{"compound": "Zn2TiSe2S2", "space_group": "Fmm2", "method": "r²SCAN+rVV10", "theoretical bandgap [eV]": 1.2}
{"compound": "Cd2OTe", "space_group": "I-42d", "system": "+1.5% biaxial strain in the (001) plane", "method": "r²SCAN+rVV10", "remark": "doubtful: the gap is so narrow that the bands may be crossed or inverted", "theoretical bandgap [eV]": 0.0}
{"compound": "MgCd5Te6", "space_group": "C222", "system": "+4.5% shear strain between [010] and [001]", "method": "DD-r²SCANH", "theoretical bandgap [eV]": 2.0}
{"compound": "Ba2CrNbS4O2", "space_group": "I4/mmm", "method": "HISS", "remark": "not the ground state", "theoretical bandgap [eV]": 1.5}
{"compound": "Sc3S2", "space_group": "R-3m", "system": "+2.4% uniaxial strain along [0001]", "method": "GGA-PBEsol", "theoretical bandgap [eV]": 0.0}
{"compound": "Ca2ZrFeO6", "space_group": "Fm-3m", "method": "GGA-PBEsol", "theoretical bandgap [eV]": 0.0}
{"compound": "Zr2O", "space_group": "P-3m1", "method": "LDA", "theoretical bandgap [eV]": 0.0}
{"compound": "lanthanum oxyselenide", "space_group": "P-3m1", "system": "at 0.5 GPa", "method": "revTPSS", "theoretical bandgap [eV]": 2.4}
{"compound": "CuSiAsTe", "space_group": "R3m", "method": "HLE17", "theoretical bandgap [eV]": 0.0}
{"compound": "BeMg3Se2Te2", "space_group": "Pmm2", "method": "r²SCAN", "theoretical bandgap [eV]": 2.6}
{"compound": "HfRuCoP2", "space_group": "I-4m2", "method": "HSE06", "theoretical bandgap [eV]": 0.0}
{"compound": "CrIr5", "space_group": "P-62m", "method": "HISS", "theoretical bandgap [eV]": 0.0}